DFT results

WC predicts that trigonal Ag1 Br1 Cu1 I1 (P3m1, no. 156) (remark: without LO-TO splitting) has a highest zone-center phonon frequency of 168 cm-1. HSE12 gives cubic Ag1 Al1 Ni1 Ta1 (F-43m, no. 216) (remark: without LO-TO splitting) a highest zone-center phonon frequency of 309 cm-1. r2SCAN meta-GGA predicts that trigonal Cd1 Se2 Zn1 (P3m1, no. 156) (remark: without LO-TO splitting) has a highest zone-center phonon frequency of 209 cm-1. MACE-MPA-0 (machine-learned potential) predicts that Ba2SnGeO6 (P4/mmm) (remark: without LO-TO splitting) has a highest zone-center phonon frequency of 635 cm-1. DFT (PBEsol) predicts that rhombohedral Cd1 F6 Ir1 (R-3, no. 148) (remark: without LO-TO splitting) has a highest zone-center phonon frequency of 613 cm-1. DFT (PBEsol) predicts that orthorhombic Li2 O3 Sn1 (Cmc21, no. 36) (remark: without LO-TO splitting) has a highest zone-center phonon frequency of 678 cm-1. PET-OMat-S (machine-learned potential) predicts that monoclinic Au3 Fe2 Ir4 (C2/m, no. 12) (remark: without LO-TO splitting) has a highest zone-center phonon frequency of 202 cm-1. MACE-MPA-0 (machine-learned potential) gives Ti2MnIr2PdAl2 (P-4m2) (remark: without LO-TO splitting) a highest zone-center phonon frequency of 306 cm-1.